{"compound": "La4PdPt3P2As2O4", "space_group": "Fmm2", "method": "MS-B86bl", "remark": "doubtful: it includes the strain energy of another functional's geometry", "mixing energy relative to La₂Pd₂PAsO₂ and La₂Pt₂PAsO₂ in the P4mm structure [meV per atom]": -6.031}